We ran r2SCAN+rVV10 on Cs2Pd3Se4 (Fmmm) and found that its shear modulus is 11 GPa and its Young's modulus is 29 GPa.
When cubic Bi$_{12}$Rh$_4$La (Im-3) is calculated with r2SCAN+rVV10, the shear modulus is 32 GPa and the Young's modulus is 84 GPa.
We ran r2SCAN meta-GGA on rhombohedral Al$_8$Dy$_3$Tb (R3m) and found that its shear modulus is 67 GPa and its Young's modulus is 160 GPa.
We ran r2SCAN+rVV10 on orthorhombic ZnPtSc (Cmcm) and found that its shear modulus is 56 GPa and its Young's modulus is 148 GPa.
We ran r2SCAN+rVV10 on rhombohedral SnBi$_2$Te$_4$ (R-3m) and found that its shear modulus is 21 GPa and its Young's modulus is 51 GPa.
We ran r2SCAN meta-GGA on monoclinic Ni$_8$Fe$_3$ (C2/m) and found that its shear modulus is 96 GPa and its Young's modulus is 249 GPa.
We ran r2SCAN+rVV10 on monoclinic PtCo$_4$ (P2$_1$/m) and found that its shear modulus is 89 GPa and its Young's modulus is 236 GPa.
When α-TiNBr is calculated with r2SCAN+D4, the shear modulus is 32 GPa and the Young's modulus is 78 GPa.
When 3R-FeCuO$_2$ is calculated with r2SCAN+U, the shear modulus is 50 GPa and the Young's modulus is 135 GPa.
When Sn3SbSe6 (P21/m) is calculated with r2SCAN+rVV10, the shear modulus is 11 GPa and the Young's modulus is 29 GPa.
We ran r2SCAN meta-GGA on Eu3CdO (Pm-3m) and found that its shear modulus is 27 GPa and its Young's modulus is 67 GPa.
When Cs2Li2HfSe4 (C222) is calculated with r2SCAN+rVV10, the shear modulus is 13 GPa and the Young's modulus is 31 GPa.
When tetragonal GaRh$_4$Mg$_2$Ge (P4/mmm) is calculated with r2SCAN meta-GGA, the shear modulus is 93 GPa and the Young's modulus is 238 GPa.
We ran r2SCAN meta-GGA on tetragonal Ni$_8$W (I4/mmm) and found that its shear modulus is 101 GPa and its Young's modulus is 265 GPa.
We ran r2SCAN+U on rhombohedral Mo$_{31}$SbO$_{48}$ (R3) and found that its shear modulus is 56 GPa and its Young's modulus is 154 GPa.
We ran r2SCAN+rVV10 on monoclinic GdICl$_2$ (C2/m) and found that its shear modulus is 5 GPa and its Young's modulus is 14 GPa.